1. Ru(C6H6)(chd) adsorbed on Ru(0001) precovered with 7.5 O per nm², 1.59 nm² cell, chd: 1,3-cyclohexadiene: rev-vdW-DF2 shortest C-Ru distance (adsorbate C, surface Ru) 2.27 Å, r_max(Ru–C), adsorbate-internal bonds 2.31 Å, longest C–C bond in the adsorbed species 1.54 Å